## (10-14) rhombohedral tetratin triphosphide surface [R-3m]
PBEsol results
specific surface energy: 0.5 J m⁻²

## (211) orthorhombic Gd-Mn-Al compound GdMnAl4 surface [Pmma]
r2SCAN results
specific surface energy: 1.3 J m⁻²

## (012) orthorhombic Nb-In-Sn compound Nb12InSn3 surface [Pmmm]
PBEsol results
specific surface energy: 2.2 J m⁻²

## (011) orthorhombic Ta-Be-Zn compound TaBeZn surface [Imma]
r2SCAN results
specific surface energy: 2.4 J m⁻²

## TiNbAlC [P-3m1], (01-11) surface
r2SCAN results
specific surface energy: 2.4 J m⁻²

## (11-20) hexagonal holmium magnesium germanide HoMgGe surface [P-62m]
r2SCAN results
specific surface energy: 1.0 J m⁻²

## (112) orthorhombic Sc-Pt compound Sc2Pt surface [Pnma]
r2SCAN results
specific surface energy: 1.4 J m⁻²

## Ca2Pd4Ga3 [Cmce], (101) surface
r2SCAN results
specific surface energy: 1.1 J m⁻²

## (110) orthorhombic Ca-Pd-Pb compound CaPdPb surface [Pnma]
r2SCAN+rVV10 results
specific surface energy: 1.0 J m⁻²

## PtICl [P-1], (-111) surface
r2SCAN+rVV10 results
specific surface energy: 0.2 J m⁻²

## (0001) rhombohedral lithium beryllium phosphide LiBe4P3 surface [R-3m]
r2SCAN results
specific surface energy: 0.5 J m⁻²

## (210) tetragonal yttrium magnesium germanide Y2MgGe2 surface [P4/mbm]
r2SCAN results
specific surface energy: 1.4 J m⁻²